Computed values

DFT-r2SCAN gives an ordered alloy with Si substituting for 1 of 8 N atoms in Ga1 N1 (P6_3mc, hexagonal) (WZ structure, P3m1 Ga8N7Si cell, charge state q = 0, tension ∥ [0001], other σij = 0) a length of the most stretched Ga–N bond at 0% tensile strain of 2.021 Å, a length of the most stretched Ga–N bond at 1% tensile strain of 2.037 Å, a length of the most stretched Ga–N bond at 2.5% tensile strain of 2.066 Å, a length of the most stretched Ga–N bond at 5% tensile strain of 2.134 Å, a length of the most stretched Ga–N bond at 7.5% tensile strain of 2.230 Å and a length of the most stretched Ga–N bond at 8.8% tensile strain of 2.317 Å.